Computed values

Formula  Space group  System  Functional  Density of states N(E) averaged over approximately EF ± 0.4 eV [states/eV per atom]
Ti2Se3Te  P-6m2  -2.4% uniaxial strain along [0001]  v2-sregTM  0.612